Simulation summary

| formula | case | method | result |
|---|---|---|---|
| orthorhombic antipolar ZrO2 (space group No. 61, Pbca) containing aluminum on 12.5% of its cation sites and charge-balancing oxygen vacancies on 3.12% of its O sites | film constrained in plane to the (111) net of the polar phase, biaxially strained by 0%, own lowest-energy orientation, alloy modeled by one Zr28Al4O62 SQS | r2SCAN+rVV10 | effective coordination number around Al 5.0; mean bond length around Al 1.897 Å; effective coordination number around Zr 6.6; mean bond length around Zr 2.140 Å; effective coordination number around O 3.2; mean bond length around O 2.101 Å |
| Zn/Zr co-substituted AlN in the layered hexagonal phase, kept flat, with cation-site fractions of 16.7% and 16.7%, respectively | epitaxially strained to the (0001) plane of the wurtzite phase at +3% biaxial strain, single Al32Zn8Zr8N48 SQS | r2SCAN+rVV10 | effective coordination number around Al 3.9; mean bond length around Al 1.910 Å; effective coordination number around Zn 3.9; mean bond length around Zn 2.027 Å; effective coordination number around Zr 4.5; mean bond length around Zr 2.079 Å |
| Al/Nb co-doped orthorhombic Pbcn HfO2 with 6.25% Al and 6.25% Nb on the cation sites | film constrained in plane to the (001) net of the polar phase, biaxially strained by -2%, own lowest-energy orientation, alloy modeled by one Hf28Al2Nb2O64 SQS | r2SCAN+rVV10 | effective coordination number around Al 5.8; mean bond length around Al 1.949 Å; effective coordination number around Hf 5.8; mean bond length around Hf 2.075 Å; effective coordination number around Nb 5.6; mean bond length around Nb 1.979 Å |
| calcium and silicon co-doped Al0.75Sc0.25N, rocksalt phase, at 2.08% and 2.08% of the cation sites, respectively | fully relaxed Al34Sc12SiCaN48 supercell, one special quasi-random structure | r2SCAN+rVV10 | effective coordination number around Al 5.8; mean bond length around Al 2.059 Å; effective coordination number around Sc 5.9; mean bond length around Sc 2.156 Å; effective coordination number around Ca 5.9; mean bond length around Ca 2.223 Å |
| zinc blende AlN with Li on 8.33% of the cation sites and Ti on 16.7% of the cation sites | stress-free, one quasi-random Al36Ti8Li4N48 cell | r2SCAN+rVV10 | effective coordination number around Al 3.9; mean bond length around Al 1.891 Å; effective coordination number around Li 3.7; mean bond length around Li 2.028 Å; effective coordination number around Ti 3.8; mean bond length around Ti 1.912 Å |